Calculations on CdFrICl₂ in P4/mmm with optPBE-vdW yield a CBM effective mass of 0.17 m0. Calculations on PbAl4Sb4S in R3m with TASK yield a CBM effective mass of 0.53 m0. With DFT (r2SCAN), we obtain for ZnCuAgSiTe₂Se₂ in P1 a CBM effective mass of 0.12 m0. Calculations on ZnIn2SeS3 in Cm with DFT (LDA) yield a CBM effective mass of 0.14 m0. Calculations on CdZn3Se2Te2 in Pm with DFT (r2SCAN) yield a CBM effective mass of 0.12 m0. With AK13, we obtain for AgCsO₂ in C2/c (remark: doubtful) a CBM effective mass of 3.00 m0. With DFT-PBEsol, we obtain for SnAlCuS₄ in I4̄ a CBM effective mass of 0.22 m0. Calculations on BiNa₃Se₄ in I4̄2m with DFT (r2SCAN) yield a CBM effective mass of 0.52 m0. Calculations on HfAg₂Br₆ in P3̄1m with vdW-DF2 (remark: doubtful) yield a CBM effective mass of 0.56 m0. Calculations on GaInLi₂Se₄ in I4̄2m with hybrid DFT (HSE06) yield a CBM effective mass of 0.19 m0. With DFT-PBEsol, we obtain for In2Al2PSb3 in P-4m2 a CBM effective mass of 0.05 m0. Calculations on GaAlSb2 in Pmm2 with r2SCAN+D3(BJ)-ATM (remark: doubtful) yield a CBM effective mass of 0.15 m0. Calculations on KRb₃Se₂ in P4̄m2 with PBEsol+D3 yield a CBM effective mass of 0.30 m0. With DFT-PBEsol, we obtain for LaNbS4 in C2/c a CBM effective mass of 0.38 m0. Calculations on AlNbO₄ (aluminum orthoniobate) in P2/c with DFT (r2SCAN) yield a CBM effective mass of 1.45 m0. Calculations on B₂NP in P3m1 with N12 yield a CBM effective mass of 0.42 m0. Calculations on half-Heusler IrTiAs with DFT (r2SCAN) yield a CBM effective mass of 0.24 m0. Calculations on Zn₃Cd₂BeTe₆ in P3m1 with DFT (r2SCAN) yield a CBM effective mass of 0.12 m0. Calculations on ZnCdMgTeSe₂ in C2 with DFT (r2SCAN) yield a CBM effective mass of 0.14 m0. Calculations on AgNa₂PO₄ in I4̄2m with DFT-PBEsol yield a CBM effective mass of 0.46 m0. With DFT (r2SCAN), we obtain for ZnCdNa₂P₂ in P6̄m2 a CBM effective mass of 0.12 m0. With TASK, we obtain for BeMgPH in P3m1 a CBM effective mass of 0.36 m0. Calculations on pseudocubic Si₃P₄ in P4̄3m with DFT-PBEsol (remark: doubtful: the gap is so narrow that the bands may be inverted) yield a CBM effective mass of 0.37 m0. With DFT (r2SCAN), we obtain for Sn₄AsBr₅ in C2/m a CBM effective mass of 0.20 m0. Calculations on InSbS3 in Cmc21 with rev-vdW-DF2 yield a CBM effective mass of 0.35 m0. Calculations on BeK₂O₂ in I4/mmm with DFT (r2SCAN) yield a CBM effective mass of 0.51 m0. With DFT (r2SCAN), we obtain for BaSr2Zr3O9 in P4/mmm a CBM effective mass of 0.52 m0. With DFT-PBEsol, we obtain for GaLiCs₂Cl₆ in P3̄m1 a CBM effective mass of 0.75 m0. Calculations on SnGeSTe in R3m with mTASK yield a CBM effective mass of 0.13 m0. With SCAN+rVV10, we obtain for YAuO2 in R-3m a CBM effective mass of 0.37 m0. Calculations on Au₃La₃SbP₂H₃ in R3 with PBEsol+D3(BJ) (remark: doubtful: the gap is so narrow that the bands may be inverted) yield a CBM effective mass of 0.15 m0. Calculations on Y2SnS4 in C2/m with DFT (r2SCAN) (remark: doubtful) yield a CBM effective mass of 0.64 m0.